Simulation summary

1. fluorinated monoclinic HfO<sub>2</sub>(-111) with a surface F density of 18.3 × 10¹⁴ cm⁻², surface Hf atom (bonded to 4 F and 4 O; 2.2 Å below the adsorbate-free surface's top heavy atom; one of 2 alike) beside reacted SF4 (split into F3S (with no bond to the surface) and F (on Hf)), adsorbate coverage of 0.76 per nm²: HSE06 ΔSCF on r2SCAN+rVV10 geometries (remark: its lab check passed, but had no case like this; the surface is metastable, as it has a lower form; other products may be lower; less sure for a transition metal in a compound) core-level Hf 4f7/2 binding-energy shift (relative to the substrate's own line) 1.00 eV